Crystal	Space group	Functional	Bulk modulus [GPa]
tetragonal Zr3Mn2Au	#123	PBEsol	156